Simulation summary

hexagonal Nb3V3Ge2Si [P-62m], 5 GPa
functional: GGA-PBEsol
DOS near EF (about ±0.2 eV): 1.007 states/eV per atom
spin polarisation of the electronic states near the Fermi level: -20.96 %
maximum site-projected spin moment: 0.560 μB

tetragonal NpAsS [P4/nmm]
functional: PBEsol+SOC
DOS near EF (about ±0.2 eV): 1.678 states/eV per atom
maximum site-projected spin moment: 3.028 μB
magnitude of the largest atomic orbital magnetic moment: 2.597 μB

monoclinic Ta3ZrC4 [C2/m], under uniaxial strain of -0.8% in the [100] direction
functional: r²SCAN
DOS near EF (about ±0.2 eV): 0.284 states/eV per atom
strain energy: 1.139 meV per atom
tension-positive uniaxial stress: -3.774 GPa

trigonal V3TaTi2C4 [P-3m1], 12 GPa
functional: mBEEF
DOS near EF (about ±0.2 eV): 0.437 states/eV per atom
spin polarisation of the electronic states near the Fermi level: 17.60 %
maximum site-projected spin moment: 1.033 μB

La3In2Ga [P-3m1], -0.8% biaxial strain in the (11-20) plane
functional: r²SCAN
DOS near EF (about ±0.2 eV): 0.454 states/eV per atom
strain energy: 1.344 meV per atom
mean biaxial stress (tension positive): -0.909 GPa

tetragonal Ag5TaMg4 [P4/mmm]
functional: N12-SX
DOS near EF (about ±0.2 eV): 0.299 states/eV per atom

trigonal ZrPt2S3Te3 [P3m1]
functional: SG4
DOS near EF (about ±0.2 eV): 0.447 states/eV per atom

Ag4CuIn [F-43m]
functional: LDA
DOS near EF (about ±0.2 eV): 0.336 states/eV per atom